According to N12-SX, tetragonal FrTl$_2$Cl$_3$ in I4/mmm has a CBM effective mass of 0.56 m_e.
At the HSEsol level, orthorhombic CsNa$_2$H$_3$ in Immm (remark: doubtful) shows a CBM effective mass of 0.49 m_e.
According to r²SCAN+rVV10+SOC, rhombohedral Pb$_2$CdSn$_2$S$_5$ in R-3m (remark: doubtful: the gap is so narrow that the bands may be inverted) has a CBM effective mass of 0.34 m_e.
At the PBEsol+D3(BJ) level, monoclinic ordered Mg$_{0.2}$Zn$_{0.8}$Se$_{0.2}$S$_{0.8}$ in Cm shows a CBM effective mass of 0.17 m_e.
At the MS-PBEl level, Pb3Cd2S5 in C2/m shows a CBM effective mass of 0.31 m_e.
According to DFT (PBEsol), tetragonal Li$_2$RaGeSe$_4$ in I-42m has a CBM effective mass of 0.39 m_e.
At the rVV10 level, a sheet of rhombohedral SiP in R3m (4-layer-thick film) shows a CBM effective mass of 0.26 m_e.
According to DFT (r2SCAN), triclinic ordered CdSi$_{0.5}$Ge$_{0.5}$P$_{0.5}$As$_{1.5}$ in P1 has a CBM effective mass of 0.07 m_e.
At the DFT (LDA) level, a sheet of InSbS3 in C2/m (1 layer) (remark: doubtful: the result may have an error that comes from the set-up or the analysis) shows a CBM effective mass of 0.32 m_e.
According to DFT (r2SCAN), monoclinic BeTlBr$_3$ in C2/m has a CBM effective mass of 0.52 m_e.
According to r²SCAN+rVV10, monoclinic CrPS$_3$Te in C2/m has a CBM effective mass of 0.61 m_e.
At the HLE16 level, Cu2CdSiSSe3 in Cm shows a CBM effective mass of 0.23 m_e.
At the DFT (PBEsol) level, Na4SiCN4 in C2/m shows a CBM effective mass of 0.57 m_e.
According to r²SCAN+rVV10, monoclinic ordered MoS$_{0.5}$Te$_{0.75}$Se$_{0.75}$ in Pm has a CBM effective mass of 0.64 m_e.
At the r²SCAN+rVV10 level, a sheet of monoclinic Pb$_5$S$_2$I$_6$ in C2/m (1 layer thick) shows a CBM effective mass of 0.41 m_e.
According to DFT (LDA), monoclinic Cd$_5$HgS$_3$Se$_3$ in Cm (remark: doubtful: the gap is so narrow that the bands may be inverted) has a CBM effective mass of 0.04 m_e.
According to LDA (VWN), tetragonal ordered YOBr$_{0.5}$I$_{0.5}$ in P4mm has a CBM effective mass of 0.48 m_e.
According to DFT (LDA), Pb3SnO6 in R-3 has a CBM effective mass of 1.70 m_e.
At the DFT (r2SCAN) level, cubic ordered K$_{0.5}$Rb$_{0.5}$UO$_3$ in Fm-3m shows a CBM effective mass of 1.24 m_e.
According to MS1, tetragonal Sr$_3$Ga$_2$O$_6$ in I4/mmm has a CBM effective mass of 0.35 m_e.
At the DFT (PBEsol) level, Y2Ag2S2TeSe in P1 shows a CBM effective mass of 0.42 m_e.
According to DFT (PBEsol), tetragonal PbCl$_2$F in I4/mmm has a CBM effective mass of 0.24 m_e.
At the DFT (r2SCAN) level, orthorhombic Cu$_2$GaBS$_4$ in Ama2 (remark: doubtful: the gap is so narrow that the bands may be inverted) shows a CBM effective mass of 0.25 m_e.
At the r²SCAN+rVV10 level, monoclinic SnAt$_2$ in C2/m shows a CBM effective mass of 0.20 m_e.
According to SG4, tetragonal Ga$_4$NbVP$_2$O$_{16}$ in I-4 has a CBM effective mass of 5.56 m_e.
According to DFT (PBEsol), rhombohedral Li$_3$CuCl$_4$ in R3m has a CBM effective mass of 0.43 m_e.
At the DFT (LDA) level, monoclinic ordered SnMoS$_{2.5}$Se$_{1.5}$ in Cm (remark: doubtful: the gap is so narrow that the bands may be inverted) shows a CBM effective mass of 1.38 m_e.
According to rVV10, a sheet of monoclinic ordered HfS$_{1.5}$Se$_{0.5}$ in Pm (1 layer thick) (remark: doubtful) has a CBM effective mass of 0.41 m_e.
At the DFT (r2SCAN) level, rhombohedral ZnAlAsS in R3m shows a CBM effective mass of 0.20 m_e.
At the DFT (LDA) level, InAlPSb in Cc shows a CBM effective mass of 0.07 m_e.
At the DFT (r2SCAN) level, rhombohedral ordered GeS$_{0.5}$Se$_{0.25}$Te$_{0.25}$ in R3m shows a CBM effective mass of 0.26 m_e.
At the HLE16 level, a sheet of alpha-MgCl$_2$ (4-layer-thick film) shows a CBM effective mass of 0.52 m_e.